* SiO<sub>2</sub>/strained-Si<sub>0.75</sub>Ge<sub>0.25</sub>(001) (in-plane lattice constant of Si), O atom (bonded to 2 Si at 1.60 to 1.64 Å with an angle of 150°; 3.0 Å from the defect's centre; 4.2 Å into the amorphous SiO2 from the interface) at interstitial H (charge -1; 4.5 Å into the amorphous SiO2 from the interface) in a stack: HSE06 ΔSCF (remark: atoms' shifts narrowly missed their lab check; one small model of the interface; the alloy is an ordered stand-in) core-level O 1s binding-energy shift (relative to the same atom without the defect) -0.88 eV
* Ge(110):H (1 H per top Ge), etch step (*Ge)(*GeH)2GeH → the surface without it + GeH2(g) (GeH2 leaving, with its neighbour's H), 1.36 nm² cell: r2SCAN+rVV10 (remark: the saddle covers only part of the step) Ge-H distance at the transition state (a bond that the reaction forms) 1.69 Å, Ge-H distance at the transition state (a bond that the reaction breaks) 2.37 Å, Ge-Ge distance at the transition state (a bond that the reaction breaks, shortest of 3) 2.35 Å, Ge-Ge distance at the transition state (a bond that the reaction breaks, longest of 3) 2.88 Å, lower bound on the transition state's imaginary frequency 554 cm-1
* one carbon atom introduced into the amorphous Ta<sub>36</sub>Si<sub>14</sub>N<sub>50</sub> structure, in one cell, at the most stable site, with nearby atoms Ta 2.03, Ta 2.21, Ta 2.25, Ta 2.39, Ta 2.58 Å away: r2SCAN meta-GGA (remark: a most stable site has a host atom moved to another place, and a lower one may have been missed; a learned potential made the glass) Bader charge of C -1.66 e, rough partial volume of C 12.9 Å³, largest displacement of a host atom (one of N) 3.00 Å
* gaseous Ti(OCH2tBu)2(C6H6NO)2 (C6H6NO has SMILES [O-]Cc1ccccn1), from the crystal with space group Cc, 2 formula units per primitive cell: rev-vdW-DF2 dipole moment 8.10 D, mean Ti-O bond length 1.886 Å, mean Ti-N bond length 2.271 Å
* amorphous ternary oxide containing indium and gallium in a mole ratio of 3 to 1, O atom (bonded to 4 In; 3.96 Å from the defect) at interstitial H (charge +1; as a hydroxyl; nearest metals Ga at 2.5 Å, In at 2.6 Å, In at 2.9 Å, In at 3.0 Å and In at 3.1 Å): HSE06 on r2SCAN geometries (remark: such values missed their lab check; a learned potential made the glass) quadrupole coupling C_Q of ¹⁷O 2.59 MHz
* alpha-cristobalite SiO<sub>2</sub> (101) surface carrying 4.9 × 10¹⁴ single silanols/cm², band of the O-H stretch of weakly hydrogen-bonded OH bonded to Si (one mode per cell) at the reacting site before the step O-HfCl3* + H → O-HfCl2* + HCl (earlier: HfCl4 binds at O-H and loses Cl as HCl), 1.6 nm² cell: rev-vdW-DF2 (remark: not checked against measurements) infrared intensity (per cell, field normal to the surface) 73 km/mol
* cubic Y2O3 (Ia-3), Zn on Y's site, on the Y site with 6 O neighbours at a mean 2.28 Å, net spin 2 μB at charge +1 and 1 μB at charge 0: r2SCAN meta-GGA (remark: the same atoms are lower as another defect; from an extrapolated curve; such values missed their lab check) relaxation energy (charge +1, from the geometry of charge 0) 0.58 eV, Huang Rhys factor (charge +1, from the geometry of charge 0) 14
* Ru(0001) + 1/4 ML O (hcp hollows, 2×2), band of the torsion of CH3 bonded to C (mixed with the motion of the slab's own bonds; one mode per cell) at the reacting site after the step ZnEt2 → ZnEt* + Et*, 1.0 nm² cell: DFT (PBEsol) (remark: such values missed their lab check in r2SCAN+rVV10; the product may have lower forms) harmonic wavenumber 331 cm-1
* amorphous ternary oxide containing indium and zinc in a mole ratio of 1 to 2, O atom (neighbours Zn at 1.96 Å (which has 5 O), Zn at 1.97 Å (4 O), In at 2.13 Å (6 O), In at 2.25 Å (6 O)), defect-free, quenched sample 5: r2SCAN meta-GGA (remark: not checked against measurements; a learned potential made the glass) initial-state O 1s binding-energy shift (relative to its element's mean in the defect-free film) -0.57 eV
* unsupported (001) nanosheet comprising 6 cationic layers of orthorhombic Pca21-ZrO<sub>2</sub>, polar axis c, with 1 × (OH⁻ added on the positive face and H⁺ added on the negative face) per 27 Å² cell: PBEsol on r2SCAN+rVV10 geometries (remark: not checked against measurements; rough, as the bare film leaves this phase) energy change from the bare film (per pair of charges put on the faces, taking up H2O, negative if favorable) -0.746 eV
* the reaction SiH4* → SiH3* + H* on Si/Ti-terminated Ti5Si3(0001): harmonic transition-state theory on rev-vdW-DF2 (remark: this method missed its lab check on barriers; the program warned about an electronic state; it probably has a faster way to split) log10 of the forward rate constant in s⁻¹ (200 °C) 9.0, log10 of the forward rate constant in s⁻¹ (300 °C) 9.7, log10 of the forward rate constant in s⁻¹ (400 °C) 10.3, log10 of the backward rate constant in s⁻¹ (300 °C, per site at unit coverages) 0.6, log10 of the reaction probability per collision from the gas (300 °C) 0.0
* amorphous mixed oxide of indium, gallium and zinc in the atomic proportions 1:4:1, O atom (bonded to 2 Ga and 2 Zn at 1.87 to 2.33 Å), defect-free, quenched sample 3: r2SCAN meta-GGA (remark: such values missed their lab check; a learned potential made the glass) quadrupole coupling C_Q of ¹⁷O 4.77 MHz, field-gradient asymmetry η 0.09
* rhodium aluminide (#221), vacancy-mediated vanadium diffusion, on Al's site, paired with a vacancy of Al, rich limits set by the pure elements or spontaneous vacancies, ignoring other compounds: PBEsol on r2SCAN geometries (remark: the same calculation in r2SCAN missed its lab check; diffusion in real samples may be far faster) activation energy of diffusion with equilibrium vacancies (Rh-rich) 2.88 eV, activation energy of diffusion with equilibrium vacancies (Al-rich) 4.82 eV
* elementary step RhH(CO)<sub>4</sub>* → RhH(CO)<sub>3</sub>* + CO* on Rh(111) at an H precoverage of 9.9 nm⁻², 1.01 nm² cell: r2SCAN+rVV10//rev-vdW-DF2 (remark: the same calculation in rev-vdW-DF2 missed its lab check on clean surfaces' barriers; the slab's lower magnetic state isn't used) energy of the transition state relative to the gas-phase reactant -3.98 eV
* Si<sub>44</sub>O<sub>66</sub> model of amorphous SiOₓ with x = 1.5, one HF molecule, at one cell's lowest site, centred 2.51 Å from the nearest atom of the undisturbed glass, closest contact H to O 1.59 Å: r2SCAN on r2SCAN+rVV10 geometries (remark: not checked against measurements; the glass is a bond-switching model) solution energy (from the free gas, negative if bound) -0.42 eV
* aqueous cleavage of the Ge-F bond of Ge(OH)3-F by F⁻, 3 further explicit waters, etchant at 1 mol/L, associative path: LC-ωPBE-D3(BJ)/SMD//B3LYP-D4 (remark: this method missed its lab check) Gibbs energy of the reactant complex relative to the separated reactants (25 °C) 12.3 kJ/mol, Gibbs energy of the first transition state relative to the separated reactants (Ge-F forms, 25 °C) 28.1 kJ/mol, Gibbs energy of the intermediate relative to the separated reactants (adduct, 25 °C) -9.1 kJ/mol, Gibbs energy of the second transition state relative to the separated reactants (Ge-F breaks, 25 °C) 25.3 kJ/mol, Gibbs energy of the product complex relative to the separated reactants (25 °C) 13.2 kJ/mol
* a rearranged form of bare β-Si3N4(0001), after adsorbing 9.3 HF per nm², 1.50 nm² cell: r2SCAN+rVV10 (remark: a rebuilt layer, which a real surface needn't reach; from a provisional projection) mean ICOHP of the intact back bonds to N before the modification (surface Si bonded to 1 F of the added atoms) -8.33 eV, mean ICOHP of the intact back bonds to N after the modification (surface Si bonded to 1 F of the added atoms) -8.44 eV
* ZnO(10-10) (wurtzite, clean surface), O atom (in ClMoO2; bonded to Mo, and to Zn of the surface) of reacted MoO2Cl2 (split into ClMoO2 (on O and Zn) and Cl (on Zn)), coverage 0.75 per nm²: r2SCAN on r2SCAN+rVV10 geometries (remark: other products may be lower) Bader charge of O (ground state) -0.99 e, Bader charge of O (with the core hole, counting its charge) -0.65 e, adsorbate's gain of Bader electrons with the core hole (which overstates the charge transfer) 0.47
* hexagonal La<sub>2</sub>O<sub>3</sub>(0001), originally bare, after O-to-Cl substitution of 1.7 O per nm² at 2 Cl per replaced O, 1.20 nm² cell: r2SCAN+rVV10 (remark: from a provisional projection) mean Cl-La ICOHP (added Cl bonded to 3 La) -2.33 eV, mean Cl-La bond order ICOBI (added Cl bonded to 3 La) 0.35
* polar Pca2₁ phase of Hf<sub>0.5</sub>Zr<sub>0.5</sub>O<sub>2</sub> with 3.12 cat.% Sr and compensating vacancies on 1.56% of O sites, (001) film at -1% biaxial strain, one quasi-random Zr16Hf15SrO63 cell, uniform polarization reversal with the polar and spacer layers swapping roles: r2SCAN meta-GGA (remark: the same calculation in r2SCAN+rVV10 missed its lab check; real films switch at far lower fields) intrinsic coercive field from the path's steepest slope (forward) 11.5 MV/cm, intrinsic coercive field from the path's steepest slope (backward) 10.2 MV/cm
* reaction Al(dmap)(CH3)* → Al(dmap)* + CH3* on Al-terminated NiAl(100), dmap: 1-dimethylamino-2-propoxide: rev-vdW-DF2 (remark: this method puts whole depositions too far uphill) reaction energy (each species adsorbed separately) -0.41 eV
* silicon (100)-(2×1) with a single hydrogen on each dimer atom, etch step (*Si)2SiI2 + I(g) → (*Si)SiI3 + *Si• (I• breaking the Si-Si back bond; once the site has reacted with 1 HI), 1.18 nm² cell: rev-vdW-DF2//r2SCAN+rVV10 (remark: not checked against measurements; its electronic state is in doubt; without the halogen atom's spin-orbit coupling) reaction energy (from the separated reactants to the product) -0.79 eV
* the gas-phase dissociation Co(CF3)(CO)3⁺ → Co(CF3)(CO)2 + CO⁺: ωB97M-V//ωB97X-D3(BJ) (remark: not checked against measurements; a ground state's spin is unsure) dissociation energy at 0 K 7.40 eV
* W replacing Co at the coincident-site interface formed by Si-terminated CoSi<sub>2</sub>(111) and Ru(0001), substituting on the most compressed Co site, one solute atom per 0.86 nm², matched at 7:13 surface cells, rotated by 5.2°, Ru strained by 2% and 2%: r2SCAN meta-GGA (remark: not checked against measurements; an idealized interface, with no sites tried inside the Ru) segregation energy from its most stable form, off the lattice sites beside an empty Co site, in bulk CoSi2 (negative if bound) -1.06 eV
* amorphous ternary oxide containing gallium and zinc in a mole ratio of 1 to 5, O atom (bonded to 3 Zn at 1.88 to 1.90 Å), defect-free, quenched sample 5: HSE06 on r2SCAN geometries (remark: such values missed their lab check; a learned potential made the glass) quadrupole coupling C_Q of ¹⁷O 3.99 MHz
* the gas-phase ligand exchange WH3F3 + SiH4 → WH4F2 + SiH3F: ωB97M-V//ωB97X-D3(BJ) Eckart tunneling factor at the highest transition state (100 °C) 1.1, Eckart tunneling factor at the highest transition state (200 °C) 1, Eckart tunneling factor at the highest transition state (300 °C) 1, Eckart tunneling factor at the highest transition state (400 °C) 1
* bare Co(0001), C atom (in C2H6Ga; bonded to 3 H and Ga; one of 2 alike) of the adsorbed product of the step GaMe3 → GaMe2* + Me*, coverage 1.19 per nm²: RPBE ΔSCF on r2SCAN+rVV10 geometries (remark: not checked against measurements; the product may have lower forms) core-level C 1s binding-energy shift (relative to C bonded to 3 H and Ga in gaseous GaMe3, after adding the adsorbate-free surface's work function) -1.56 eV
* SnSSe stacked AbC AcB on a SnS<sub>2</sub> layer, its S side down and Se side up (S-Sn-Se), sites lettered from the bottom, anions in capitals, strained to a common lattice: optB86b-vdW (remark: not checked against measurements; sensitive to the choice of valence shells) interlayer spacing between the facing atomic planes 2.928 Å
* alpha-alumina, C<sub>Al</sub>–Zn<sub>Al</sub> complex, charge +2, spin 1, about C1 symmetry, nucleus: O with 3 Al at 1.86 to 2.06 Å, 2.73 Å from the atom with the most spin: r2SCAN on HSE06 geometries quadrupole coupling eQVzz/h of ¹⁷O -10.6 MHz, net spin on the atom (in its Voronoi cell) 0.676 electrons
* h-BN-like bulk AlN (layers kept flat) with 6.25% of the cations replaced by Mg and 2.08% of the N atoms removed for charge compensation, stress-free, one quasi-random Al45Mg3N47 cell: HSE06 on r2SCAN+rVV10 geometries (remark: this method missed its lab check) computed band gap (counting any defect levels) 2.0 eV
* unmodified HfO<sub>2</sub>(001) in the monoclinic phase, ordered monolayer of the carboxylic acid C7HF5O2 (R-COOH → RCOO* + H*, R = pentafluorophenyl, H* on a surface anion), 3.79 molecules per nm², 2 per cell: rev-vdW-DF2 (remark: this kind of calculation missed its lab check; includes a rearrangement of the surface) monolayer thickness (from the uncoated surface's top atom to the molecules', not counting H) 6.1 Å
* atomic N adsorbed on GaN(0001), with H on three in four of the top Ga atoms, coverage 0.95 per nm²: RPBE-D3//r2SCAN+rVV10 (remark: not checked against measurements; the slab has an unscreened polarization field; at best metastable, as a reacted form is lower in r2SCAN+rVV10; a bond of the surface opens) adsorption energy (negative if bound) -1.46 eV, adsorption energy (against half a free N2 molecule) 3.60 eV